DFT results

Q: What does r2SCAN+rVV10 give for the band of the antisymmetric As-H stretch of AsH2 bonded to Ge (one mode per cell) at the reacting site after the step AsH3(g) → AsH2* + H* (at the two atoms of one dimer (bare Ge and bare Ge)) on otherwise hydrogen-saturated 2×1 silicon (001) surface (simulation cell of 2.4 nm²) (remark: the product may have lower forms)?
A: The wave number (harmonic) is 2166 cm^-1, the fundamental frequency in the Morse oscillator model is 2089 cm^-1 and the ν̃_harm with H replaced by ²H is 1543 cm^-1.

Task: estimate the rev-vdW-DF2 result for the band of the torsion of OH bonded to Hf (one mode per cell) at the reacting site before the step Hf-O-H* + SiH3(NiPr2) → Hf-O-SiH3* + HNiPr2 (earlier: HfCl4 binds at O-H and loses Cl as HCl, then H2O replaces the grafted group's Cl with OH, releasing HCl (three times)) on α-cristobalite SiO2(101) with 4.9 single silanols per nm² (1.6 nm² cell) (remark: such values missed their lab check in r2SCAN+rVV10; less sure, as it couples to atoms that were held).
Answer: wave number (harmonic) 419 cm^-1